Computed values

- baddeleyite-type HfO2, complex formed by a substitutional tin impurity at the hafnium site and a substitutional yttrium impurity at the hafnium site (SnHf–YHf), charge +1, spin 1, about C1 symmetry, nucleus: O with 2 Hf at 2.11 to 2.20 Å and 1 Y at 2.25 Å, with the most spin: r2SCAN on HSE06 geometries (remark: in a test radical the isotropic part was over 25% off the all-electron value) isotropic hyperfine interaction with the oxygen-17 nucleus -36.8 MHz, anisotropic ¹⁷O hyperfine coupling constant b (A∥ = a + 2b) -47.8 MHz